Task: estimate the ωB97M-V/SMD//B3LYP-D4 result for the aqueous cleavage of the B-O bond of BF2-OSi(OH)3 (a cluster model of borosilicate glass) by H3PO4 with H3O⁺ (3 further explicit waters, etchant at 1 mol/L, its parts already together, associative path) (remark: this method missed its lab check; the change with temperature is unreliable).
Answer: ΔG‡ at 80 °C (maximum rise in G from the reactants or any prior minimum) 50.6 kJ/mol, log₁₀(k_TST/s⁻¹) per bond (80 °C, [preassociated etchant] = 1 M) 5.4, ΔG‡ at 160 °C (maximum rise in G from the reactants or any prior minimum) 68.2 kJ/mol and log₁₀(k_TST/s⁻¹) per bond (160 °C, [preassociated etchant] = 1 M) 4.7

Q: What does ωB97M-V/SMD//B3LYP-D4 give for the HF-mediated cleavage, with H₃PO₄, of the Si–O bond in the SiO_xN_y cluster Si(NH₂)₃–OSiH₃ in aqueous solution (microsolvated by 3 additional H2O, c(preassociated etchant) = 1 mol/L, associative path) (remark: this method missed its lab check; the change with temperature is unreliable; probably overstates the barrier, as another protonated group would leave first; a deeper minimum may come first, from which it would be higher)?
A: The ΔG‡ at 80 °C (maximum rise in G from the reactants or any prior minimum) is 97.9 kJ/mol, the log₁₀(k_TST/s⁻¹) per bond (80 °C, [preassociated etchant] = 1 M) is -1.6, the ΔG‡ at 160 °C (maximum rise in G from the reactants or any prior minimum) is 98.7 kJ/mol and the log₁₀(k_TST/s⁻¹) per bond (160 °C, [preassociated etchant] = 1 M) is 1.1.

Q: What does ωB97M-V/SMD//B3LYP-D4 give for the aqueous cleavage of the Si-N bond of Si(NH2)2-NH in the ring Si(NH2)2NH(SiH2NH)3 (a cluster model of silicon nitride) by OH⁻ (3 further explicit waters, etchant at 1 mol/L, associative path) (remark: this method missed its lab check; the change with temperature is unreliable; ωB97M-V's Si-N barriers are far below those from measured etch rates)?
A: The ΔG‡ at 80 °C (maximum rise in G from the reactants or any prior minimum) is 85.9 kJ/mol and the log10 of the Eyring rate constant per bond (s⁻¹) at 80 °C and 1 M etchant is 0.2.

Task: estimate the ωB97M-V/SMD//B3LYP-D4 result for hydrolytic cleavage of the germanium–oxygen bond of the SiGe model compound GeH(SiH₃)₂-OH by H₃O⁺ in aqueous acid (3 extra explicit H2O, [etchant] = 1 M, associative pathway) (remark: this method missed its lab check; the change with temperature is unreliable).
Answer: ΔG‡ at 80 °C (maximum rise in G from the reactants or any prior minimum) 32.4 kJ/mol, log10 of the Eyring rate constant per bond (s⁻¹) at 80 °C and 1 M etchant 8.1, ΔG‡ at 160 °C (maximum rise in G from the reactants or any prior minimum) 45.7 kJ/mol and log10 of the Eyring rate constant per bond (s⁻¹) at 160 °C and 1 M etchant 7.4

Task: estimate the ωB97M-V/SMD//B3LYP-D4 result for the aqueous cleavage of the Si-O bond of Si(OH)3-OSiH3 (a cluster model of SiO2) by OH⁻ (6 further explicit waters, etchant at 1 mol/L, associative path) (remark: this method missed its lab check; the change with temperature is unreliable).
Answer: ΔG‡ at 80 °C (maximum rise in G from the reactants or any prior minimum) 57.3 kJ/mol and log10 of the Eyring rate constant per bond (s⁻¹) at 80 °C and 1 M etchant 4.4

Task: estimate the ωB97M-V/SMD//B3LYP-D4 result for the aqueous cleavage of the Al-O bond of AlCl2(H2O)-OAl(OH)2(H2O) (a cluster model of Al2O3) by water (3 further explicit waters, in pure water, hydrolysis) (remark: this method missed its lab check; the change with temperature is unreliable; the metal has fewer neighbors than in many solids, so may react far more easily than its film; the metal may hold too few waters; ωB97M-V's barriers on metals are below measured ones; forms with a further bridge, which can be much lower, were left out).
Answer: ΔG‡ at 80 °C (maximum rise in G from the reactants or any prior minimum) 47.9 kJ/mol, per-bond log10 TST rate (rate in s⁻¹) in water alone at T = 80 °C 5.8, ΔG‡ at 160 °C (maximum rise in G from the reactants or any prior minimum) 48.4 kJ/mol and per-bond log10 TST rate (rate in s⁻¹) in water alone at T = 160 °C 7.1

Q: What does ωB97M-V/SMD//B3LYP-D4 give for the Y-O bond-breaking step in wet etching of Y₂O₃ (modeled by the YCl₂(H₂O)-OY(OH)₂(H₂O) cluster) by liquid water (3 extra explicit H2O, pure water, hydrolysis reaction) (remark: this method missed its lab check; the change with temperature is unreliable; the metal has fewer neighbors than in many solids, so may react far more easily than its film; the metal may hold too few waters; ωB97M-V's barriers on metals are below measured ones; forms with a further bridge, which can be much lower, were left out)?
A: The ΔG‡ at 80 °C (maximum rise in G from the reactants or any prior minimum) is 60.0 kJ/mol, the per-bond log10 TST rate (rate in s⁻¹) in water alone at T = 80 °C is 4.0, the ΔG‡ at 160 °C (maximum rise in G from the reactants or any prior minimum) is 62.7 kJ/mol and the per-bond log10 TST rate (rate in s⁻¹) in water alone at T = 160 °C is 5.4.

Q: What does ωB97M-V/SMD//B3LYP-D4 give for the aqueous cleavage of the Si-O bond of Si(OSiH3)3-OSiH3 (a cluster model of SiO2) by HF2⁻ with NH4⁺ (3 further explicit waters, etchant at 1 mol/L, its parts already together, associative path) (remark: this method missed its lab check; the change with temperature is unreliable)?
A: The ΔG‡ at 80 °C (maximum rise in G from the reactants or any prior minimum) is 73.3 kJ/mol and the log₁₀(k_TST/s⁻¹) per bond (80 °C, [preassociated etchant] = 1 M) is 2.0.